Calculated properties

Within r2SCAN+rVV10, the band of the rock of CH2 bonded to C and N (mixed with the rock of CH3 bonded to C; the lower in wavenumber of 2 such; 2 modes per cell) at the reacting site before the step O-SiH2(NEt2)* + H2O → O-SiH2(OH)* + HNEt2 (earlier: SiH2(NEt2)2 binds at O-H and loses NEt2 as HNEt2) on a-InGaZnO4 surface at a coverage of 6.9 OH/nm² (1.2 nm² cell) (remark: such values missed their lab check in r2SCAN+rVV10; one small patch, and a learned potential made the glass) is found to have a harmonic wavenumber of the band's lowest mode of 791 cm-1 and a harmonic wavenumber of the band's highest mode of 807 cm-1.
Within r2SCAN+rVV10, the band of the scissor of NH2 bonded to Hf (mixed with the scissor of NH2 bonded to Hf and Si; 2 modes per cell) at the reacting site after the step N-HfCl(NH2)2* + NH3 → N-Hf(NH2)3* + HCl (earlier: HfCl4 binds at N-H and loses Cl as HCl, then NH3 replaces the grafted group's Cl with NH2, releasing HCl (twice)) on β-Si3N4(0001) surface terminated with 6.0 NH2 and 6.0 NH per nm² (1.5 nm² cell) (remark: such values missed their lab check in r2SCAN+rVV10; the product may have lower forms) is found to have a harmonic wavenumber of the band's lowest mode of 1534 cm-1 and a harmonic wavenumber of the band's highest mode of 1539 cm-1.